First-principles data

anatase (titanium dioxide), magnesium at the titanium position (MgTi), total magnetic moment 1 μB for q = -1 and 0 μB for q = -2
functional: DD-r²SCAN + one-dimensional multiphonon theory with HSE06 coupling
remark: one charge is never the lowest (negative U); the host also self-traps holes; from an extrapolated curve; near or past the s-wave limit, so it only shows fast capture; such values missed their lab check badly, and real capture can be far faster
direct NMP hole capture cross section, 300 K, charge state -2: 9.3e-14 cm²

amorphous InGaZnO_x (In/Ga/Zn molar ratio 2/1/3), In atom (with a share of the trapped electrons; neighbours O at 2.17, 2.24, 2.27, 2.28 and 2.42 Å; nearest metal Zn at 2.87 Å; 4.22 Å from the defect) at interstitial H (charge -1; as a hydroxyl; nearest metals Zn at 2.3 Å, Zn at 2.4 Å, Ga at 2.7 Å, Zn at 2.9 Å and Ga at 3.0 Å)
functional: r²SCAN ΔSCF
remark: not checked against measurements; a learned potential made the glass; it may ionize in a larger cell; metals trap two of the electrons, and in HSE06 such forms are almost never as stable as charge +1; without the cell's charged background, about 0.2 eV higher per unit of positive charge
In 3d core-level binding energy shift relative to the In average in the defect-free film: -0.66 eV

cubic equiatomic iron-cobalt (#221), under (112)[-1-11] shear, all other stress components relaxed
functional: PBEsol
minimum phonon frequency over q-points commensurate with a small supercell at a shear strain of 14% (excluding acoustic modes at Γ, imaginary given as negative): 1.72 THz

Mg-doped polar orthorhombic HfO2 (Pca2₁) with Mg on 3.12% of cation sites and charge-compensating vacancies on 1.56% of O sites, (001) thin film, +2% epitaxial strain, one Hf31MgO63 SQS supercell, lowest unconstrained path found for ferroelectric switching of 32 f.u.
functional: HSE06 on r²SCAN+rVV10 geometries
theoretical E_g (at the transition state): 5.50 eV

SiH4* on Co/Si-terminated CoSi(100) bearing 0.6 pre-adsorbed 1,4-diisopropyl-1,4-diazabutadiene (iPr-dad) molecules per nm², 1.56 nm² cell, iPr-dad: 1,4-diisopropyl-1,4-diazabutadiene
functional: optB88-vdW//rev-vdW-DF2
remark: the same calculation in rev-vdW-DF2 missed its lab check on clean surfaces; an adsorbed state may be short-lived
E_ads (negative if bound): -1.16 eV

hydroxylated h-La2O3(0001) with 10.0 OH nm⁻², Si atom (in H2ISi; bonded to 2 H and I, and to O of the surface) of reacted SiH2I2 (split into H2ISi (on O) and I (on La)), adsorbed at a surface density of 0.83 × 10¹⁴ per cm²
functional: r²SCAN on r²SCAN+rVV10 geometries
remark: one of several forms of this termination; the surface is metastable, as it has a lower form; other products may be lower; a little less sure, as it converged slowly
final-state Bader charge of Si, including the core-hole charge: 1.91 e
Bader electrons gained by the adsorbate upon core-hole creation (overestimates the charge transfer): 0.31

aluminum arsenide, interstitial manganese atom (Mn_i), in the energetically most favorable arrangement on its migration route
functional: PBEsol
remark: not checked against measurements
V_rel (q = +2, E_F = VBM): 10.5 Å3
ΔV_rel (q = +2, E_F = E_C): 3.0 Å3

wurtzite GaN (P63mc), Ge on Ga's site next to interstitial N, charge +1, spin 1/2, about C1 symmetry, nucleus: N with 1 N at 1.33 Å, 1 Ge at 1.80 Å and 1 Ga at 1.91 Å, part of the defect, 1.33 Å from the atom with the most spin
functional: DD-PBE0 on HSE06 geometries
a_iso(¹⁴N): 8.05 MHz
¹⁴N anisotropic hyperfine constant b (A∥ = a + 2b): 15.9 MHz
quadrupolar coupling constant C_Q for nitrogen-14: -4.34 MHz
net spin within the atom's Voronoi cell: 0.293 electrons